Computed values

Formula, Symmetry, Theory, Result
CoNiPd4, Cmmm, DFT-r2SCAN, states at the Fermi level 0.80 per eV per atom
MnIn2TiO6, R3, DFT-HSE06, sizes of the largest moments within atomic spheres (Mn) 4.15 μB
CaNi₂Zn₃, P6/mmm, DFT-r2SCAN, interband ε2 (3 eV) 10; interband ε2 (5 eV) 4.2
KTl2In3Cl6, C2/m, r2SCAN+rVV10, mean Bader basin volume (K) 20.6 Å³; mean Bader basin volume (Tl) 32.3 Å³; mean Bader basin volume (In) 31.0 Å³; mean Bader basin volume (Cl) 33.4 Å³
Ni₂CuAl, Fm-3m, r2SCAN + spin-orbit coupling, spin magnetisation 0.10 T
Cr(SO₄)₂, C2/m, r2SCAN+U+rVV10, density 2.99 g/cm³
Ta₅Ru₆Ge, Immm, DFT-r2SCAN, colour CIELAB (L*) 79; colour CIELAB (a*) 0.00; colour CIELAB (b*) 1; colour CIELAB (C*) 1
Na₂LiZnCl₅, Cmc2₁, DFT-r2SCAN, field gradient Vzz (Li) 0.075 ×10²¹ V/m²; field gradient's asymmetry (Li) 0.15; quadrupole coupling size (Li) 0.072 MHz; highest NQR line (Li) 0.036 MHz; field gradient Vzz (Zn) -2.18 ×10²¹ V/m²; field gradient's asymmetry (Zn) 0.13
Rh2InGa2, P4/mbm, DFT-r2SCAN, mean interband ε2 from 800 to 2500 nm 25
PbY₂CoO₆, P2₁/c, r2SCAN+U, quadrupole coupling size (Co) 88.9 MHz; highest NQR line (Co) 17.5 MHz
BaPdPtSn₂, P4/nmm, DFT-r2SCAN, unscreened plasma energy of free electrons 4.06 eV; least unscreened plasma energy over polarisations 2.92 eV; lowest plasmon 11.37 eV; plasmonic quality −ε1/ε2 at 633 nm 0.85; sunlight absorbed by an opaque piece 38 %; daylight through a 10 nm film 41 %
Ta3W5, P4/mmm, DFT-r2SCAN, mean interband ε2 from 800 to 2500 nm 32